Computed values

Task: estimate the DD-PBE0 on r²SCAN+rVV10 geometries result for CaZrO3 perovskite ((110) epitaxial film at a biaxial misfit strain of 0%, P-1 phase) (remark: not checked against measurements).
Answer: theoretical band gap 6.04 eV